When a (11-20) slab of hexagonal La<sub>2</sub>GaAl<sub>2</sub>Ge in No. 187 (8.6 Å thick film) is calculated with PET-OMAD-S (machine-learned potential), the surface energy σ is 0.96 J/m^2.